Simulation summary

Formula & Symmetry & System & Functional & Remark & Result \\
\hline
gas-phase dissociation SnH2(NHMe2)⁺ → SnH(NHMe2) + H⁺ & - & - & ωB97M-V//ωB97X-D3(BJ) & not checked against measurements & D(0 K) 9.16 eV \\
BaF$_{2}$ (111) & - & reaction Ba* + 2 F* + 2 Sn(acac)2(g) → Ba vacancy + Ba(acac)2(g) + 2 SnF(acac)(g) at a top Ba atom (originally bonded to 7 F), 1.48 nm^2 surface supercell & rev-vdW-DF2//r2SCAN+rVV10 & r2SCAN+rVV10 missed its lab check on which materials etch & net reaction energy per atom removed 4.66 eV \\
gaseous CF2I2⁻ & - & doublet, anion of: difluorodiiodomethane & ωB97X-D3(BJ) & - & Hirshfeld partial charge on carbon 0.01 e; Hirshfeld atomic charge of each F -0.11 e; least positive iodine partial atomic charge (Hirshfeld) -0.41 e; most positive iodine Hirshfeld atomic charge -0.40 e; Hirshfeld spin population on the C atom 0.25; Hirshfeld spin population per F atom 0.01 \\
atomic Cl adsorbed on Ru/Si-terminated CsCl-type RuSi(110) & - & - & rev-vdW-DF2 & this method missed its lab check & chemisorption or physisorption energy (negative if bound) -3.04 eV; ΔE$_{form}$ (ref. HCl(g) and H$_{2}$(g)) -0.76 eV \\
gas-phase reaction HF + SiH3OSiOSiH3 → SiHF(OSiH3)2 & - & second reactant: a molecular model of a twofold Si, which is a silylene; surface modeled: silica & ωB97X-D3(BJ) & - & length of the reacting H–F bond in the first reactant 0.93 Å; Mayer bond order of the reacting H-F bond in the first reactant 0.97 \\
ZrHfO$_{4}$ & Cmmm & P-for-O substitution (P$_\text{O}$), Wyckoff 4g, CN = 1 (Hf) + 2 (Zr), ⟨d⟩ = 2.10 Å, best-case growth for incorporation, μ − μ(element) = 0 eV for P and -3.99 eV for O & r2SCAN with HSE06 band edges & an unsure finite-size correction; the host itself is unstable; the chemical potentials are unsure; not checked against measurements & E$_{f}$(q = +5, E$_{F}$ = E$_{VBM}$) -11.51 eV \\
asymmetric 61.9° grain boundary (1 -5 5)/(-7 -1 1) (Σ17) in L12 Zr3Al & - & - & PBEsol + Landauer transport & the same calculation in r2SCAN missed its lab check on pure metals' clean boundaries; may depend on the cell's size; a form of nearly equal energy has another resistance; may not be converged & specific resistance 3.04 fΩ m²; 1 − T̄ for electrons incident from the (1 $\bar{5}$ 5) grain (T̄ = mean transmission probability) 61.0 %; 1 − T̄ for electrons incident from the ($\bar{7}$ $\bar{1}$ 1) grain (T̄ = mean transmission probability) 60.9 %; specific Landauer conductance (per unit area) 0.2006 ×10¹⁵ S/m² \\
the reaction CHNH2* → CHNH* + H* on Al-terminated γ-TiAl(110) & - & - & harmonic transition-state theory on r2SCAN+rVV10//rev-vdW-DF2 & the same calculation in rev-vdW-DF2 missed its lab check on barriers; the slab's lower magnetic state isn't used & log10 of the forward rate coefficient in s⁻¹ at 200 °C 3.3; log10 of the forward rate coefficient in s⁻¹ at 300 °C 5.0; log10 of the forward rate coefficient in s⁻¹ at 400 °C 6.2; log10 of the reverse rate constant in s⁻¹ at 300 °C, per site at unit coverages -1.6 \\
adsorbate-free Co(0001) & - & surface Co atom (bonded to 9 Co, and to F of the adsorbate; 0.1 Å above the adsorbate-free surface's top heavy atom; one of 4 alike) beside reacted XeF2 (split into Xe (with no bond to the surface) and 2 × F (on Co)), adsorbate coverage of 1.19 per nm² & RPBE ΔSCF on r2SCAN+rVV10 geometries & its lab check passed, but had no case like this; its calibration, in a metal, may not carry over; other products may be lower; about the mean of a spin-split line & BE(Co 2p3/2) relative to the Fermi edge with single-line experimental calibration 778.11 eV \\
amorphous InGaZnO4 & - & In atom (bonded to 5 O; 3.86 Å from the defect) at an O vacancy (charge 0; the missing O was bonded to 1 In, 1 Ga and 1 Zn; nearest metals Zn at 1.6 Å, Ga at 1.9 Å, In at 1.9 Å, Ga at 2.6 Å and Ga at 3.0 Å) & DFT (r2SCAN) & such values missed their lab check, which had only other elements; a learned potential made the glass & C_Q(¹¹⁵In) 352 MHz; EFG asymmetry parameter η 0.38 \\
double S vacancy on adjacent sites of the same plane in free-standing monolayer 1T-PtS$_{2}$ & - & - & r2SCAN+rVV10 & not checked against measurements & formation energy of the neutral defect relative to α-S 4.07 eV; E$_{f}$ (q = 0, Pt-rich) 2.97 eV; E$_{f}$ (q = 0, S-rich) 4.07 eV \\
gas-phase dissociative ionization e⁻ + InMe2(iBu) → InMe2 + iBu⁺ (rearranged) + 2 e⁻ & - & - & ωB97M-V//ωB97X-D3(BJ) & not checked against measurements & reaction threshold energy from thermochemistry at 0 K 8.97 eV \\
Ge–H bond oxidation in Ge(GeH$_{3}$)$_{2}$(OH)-H (Ge cluster model) by aqueous HO$_{2}$⁻ & - & +3 explicit H2O, 1 M etchant, 1-step oxidation & ωB97M-V/SMD//B3LYP-D4 & this method missed its lab check; B3LYP-D4 and ωB97M-V disagree, so the saddle may be misplaced; probably too high, as this functional overestimates saddles with a long O-O bond; ωB97M-V's barriers for Ge and SiGe are far above those from measured etch rates & gas-phase electronic component of the free-energy barrier at 25 °C 37.9 kJ mol⁻¹; contribution of implicit solvation to the free energy of activation at 25 °C 43.5 kJ mol⁻¹; zero-point energy contribution to the Gibbs free energy of activation at 25 °C -3.7 kJ mol⁻¹; thermal enthalpy contribution to ΔG‡ at 25 °C 2.3 kJ mol⁻¹; entropic barrier −TΔS‡ at 25 °C 48.9 kJ mol⁻¹ \\
adsorbate-free Mo(110) & - & C atom (bonded to 2 C and S, and to Mo of the surface) of intact adsorbed PhSH, adsorbate coverage of 0.89 per nm² & r2SCAN ΔSCF on r2SCAN+rVV10 geometries & not checked against measurements; at best metastable, as a reacted form is lower & core-level C 1s binding-energy shift (relative to C bonded to 2 C and S in gaseous PhSH, after adding the adsorbate-free surface's work function) -1.78 eV; initial-state part of the C 1s shift (relative to C bonded to 2 C and S in gaseous PhSH, after adding the adsorbate-free surface's work function) 1.15 eV; final-state (screening) part of the C 1s shift (relative to C bonded to 2 C and S in gaseous PhSH, after adding the adsorbate-free surface's work function) -2.93 eV \\
mono-H-terminated Si(100)-(2×1) (one H bonded to each dimer atom) & - & etch step (*Si)SiF3 + H2O(g) → *SiH + SiF3(OH)(g) (H2O breaking the last Si-Si back bond; once the site has reacted with 2 HF), 1.18 nm^2 surface supercell & ωB97M-V//r2SCAN+rVV10 & not checked against measurements & ΔE$_{ads}$ before reaction (negative if bound) -0.27 eV; reaction energy from the separated reactants to the separated products -1.12 eV; final-state energy before desorption, relative to the separated reactants -1.51 eV; E$_{des}$ of the gaseous product 0.39 eV \\
amorphous In-Ga-Zn oxide (In:Ga:Zn = 3:1:2) & - & In atom (neighbours O at 2.08, 2.09, 2.12, 2.19 and 2.33 Å; nearest metal Ga at 3.15 Å; 2.22 Å from the defect) at an O vacancy (charge +1; the missing O was bonded to 4 In; nearest metals In at 1.9 Å, In at 2.2 Å, In at 2.3 Å, In at 2.4 Å and Ga at 3.4 Å) & HSE06 on r2SCAN geometries & a learned potential made the glass; it may ionize in a larger cell & spin-up minus spin-down s-electron count in the atomic PAW sphere 0.004 electrons; p contribution to the atom's net spin in its projector augmented-wave (PAW) sphere 0.001 electrons; d-projected spin population within the atomic PAW sphere 0.002 electrons \\
amorphous 1:3:6 indium-gallium-zinc oxide & - & In atom (with a share of the trapped electrons; neighbours O at 2.09, 2.29, 2.37 and 2.52 Å; nearest metal Zn at 2.97 Å; 1.81 Å from the defect) at an O vacancy (charge 0; the missing O was bonded to 2 In, 1 Ga and 1 Zn; nearest metals Zn at 1.8 Å, In at 1.8 Å, Ga at 2.3 Å, In at 2.6 Å and Zn at 3.3 Å) & LAK ΔSCF on r2SCAN geometries & not checked against measurements; a learned potential made the glass; it may ionize in a larger cell & In 3d core-level binding energy shift relative to the In average in the defect-free film -0.72 eV \\
the reaction Ir(CH3C(O)CC(CH3)O)* → Ir* + CH3C(O)CC(CH3)O* on Ir(211) & - & - & r2SCAN+rVV10//rev-vdW-DF2 & the same calculation in rev-vdW-DF2 missed its lab check; no saddle, and the path may rise further & activation energy along the proposed path, from the adsorbed reactant 0.63 eV \\
Cu & Fm$\bar{3}$m & pair of substitutional magnesium (replacing copper) and interstitial hydrogen atoms, 108-site supercell, pair separation 2.02 Å, 4 common host neighbors, H coordinated by 5 Cu & PBEsol on rescaled r2SCAN geometries & not checked against measurements & binding energy of the complex (positive if association is favoured) -0.019 eV \\
RuSc$_{2}$Si$_{2}$ & C2/m & r²SCAN geometry, b < c < a setting & LAK + Boltzmann transport with a constant mean free path & the same calculation in r2SCAN missed its lab check; a component's sign depends on the scattering that is assumed; so anisotropic that a polycrystal's value can lie far from the mean & ordinary Hall coefficient R$_{0}$ in the weak-field limit at 295 K, averaged over directions (negative for electron-like carriers) 1.81 ×10⁻¹⁰ m³/C \\
NbCl$_{5}$(g) + 13/4 SiH$_{3}$N(CH$_{3}$)$_{2}$(g) → NbSi$_{2}$(s) + 5/4 SiCl$_{4}$(g) + 13/4 CH$_{3}$NCH$_{2}$(g) + 13/2 H$_{2}$(g) & - & - & r2SCAN+rVV10//rev-vdW-DF2 & this method missed its lab check, putting depositions too far uphill & reaction energy from total electronic energies 2.86 eV; ΔG$_{rxn}$ (200 °C, each gas at 1 bar) -1.63 eV; ΔG$_{rxn}$ (300 °C, each gas at 1 bar) -2.40 eV; ΔG$_{rxn}$ (400 °C, each gas at 1 bar) -3.18 eV \\
amorphous 2:2:1 indium-gallium-zinc oxide & - & O atom (bonded to 3 In and 1 Zn; to 3 In without the defect; 3.38 Å from the defect) at interstitial H (charge -1; as a hydroxyl; nearest metals In at 2.6 Å, Ga at 2.7 Å, In at 2.8 Å, In at 2.9 Å and In at 2.9 Å) & LAK on r2SCAN geometries & such values missed their lab check; a learned potential made the glass; the structure isn't a minimum in HSE06; metals trap two of the electrons, and in HSE06 such forms are almost never as stable as charge +1; includes a lasting rearrangement of the glass & nuclear quadrupole coupling constant C_Q of ¹⁷O -2.51 MHz \\
atomic Al adsorbed on Al-terminated Al3Ta(110) & - & - & r2SCAN+rVV10//rev-vdW-DF2 & the same calculation in rev-vdW-DF2 missed its lab check & formation energy relative to Al(s) 0.34 eV \\
pristine AlN(10$\bar{1}$0) after adsorption of 4.3 HF/nm² & - & 0.93 nm^2 surface supercell & r2SCAN+rVV10 & from a provisional projection & baseline mean ICOHP per surviving N–Al back bond, prior to modification, surface N that goes on to bond 1 added H -6.81 eV; ⟨ICOHP⟩ of intact N–Al backbonds, after modification, surface N with 1 added H -5.54 eV \\
nitrogen vacancy (V_N) in the vicinity of the SiO$_{2}$/GaN(1$\bar{1}$00) interface & - & 4.4 Å from the interface 2 plane, in GaN, coordinated to 4 Ga & hybrid DFT (HSE06) & one site in one model & M$_{tot}$ (spin) for charge state -1 0.00 μ_B; shortest Ga-Ga distance across the vacancy in charge state -1 2.62 Å \\
Cl$_{2}$ adsorption on fluorinated monoclinic HfO$_{2}$(001), bridging F coverage 7.6 nm⁻² & - & molecular adsorption, coverage 0.95 nm⁻² & RPBE-D3//r2SCAN+rVV10 & not checked against measurements; one of several forms of this termination; the surface is metastable, as it has a lower form & E$_{slab}$+ads − E$_{slab}$ − E$_{ads}$,free -0.39 eV \\
2-atom Sb cluster on a free-standing MoS$_{2}$ monolayer with 1/16 of the top-layer S atoms removed & - & lowest-energy structure found, unreacted with the surface & DFT-PBEsol & the same calculation in r2SCAN+rVV10 missed its lab check; the flat form isn't level & mean adsorption energy per atom relative to free atoms (positive = exothermic) 2.73 eV \\
hexagonal La2O3 & P-3m1 & vacancy of O next to a vacancy of O, charge -3, spin 3/2, on the O site with 4 La at a mean 2.39 Å and the O site with 4 La at a mean 2.39 Å, about C2h symmetry & r2SCAN on HSE06 geometries & the ground state is unsure & sum of La atomic spin populations 2.05 electrons; sum of O atomic spin populations 0.95 electrons \\
Rh(111) surface reaction cyclo[CH$_{2}$CH$_{2}$CH$_{2}$CHCH$_{2}$CH$_{2}$CHCH]* → 1,5-cyclooctadiene* + H* & - & cod: 1,5-cyclooctadiene & RPBE//rev-vdW-DF2 & not checked against measurements & reaction energy with each species adsorbed separately -0.24 eV \\
gaseous MoCl2Br3⁺ & - & singlet, cation of: tribromodichloromolybdenum & ωB97X-D3(BJ) & a ground state's spin is unsure & Hirshfeld partial charge on molybdenum 0.69 e; Hirshfeld atomic charge of each Cl 0.00 e; least positive bromine partial atomic charge (Hirshfeld) 0.07 e; most positive bromine Hirshfeld atomic charge 0.18 e \\
the reaction Si3H8* + F* → SiH3SiH2SiH2* + HF* on Si-terminated C49-TiSi2(021) (axes a < c < b) & - & - & optB88-vdW//rev-vdW-DF2 & not checked against measurements; an adsorbate has partly split & reaction energy with each species adsorbed separately 0.68 eV \\
amorphous 2:1:2 indium-gallium-zinc oxide & - & O atom (bonded to 1 In, 1 Ga and 2 Zn; 2.81 Å from the defect) at an O vacancy holding one H (charge -1; as H on metal; the missing O was bonded to 1 In, 1 Ga and 1 Zn; nearest metals Ga at 1.8 Å, Zn at 2.0 Å, In at 2.5 Å, Zn at 3.0 Å and Zn at 3.3 Å) & LAK on r2SCAN geometries & such values missed their lab check; a learned potential made the glass; it may ionize in a larger cell; metals trap two of the electrons, and in HSE06 such forms are almost never as stable as charge +1; includes a lasting rearrangement of the glass & nuclear quadrupole coupling constant C_Q of ¹⁷O -1.62 MHz \\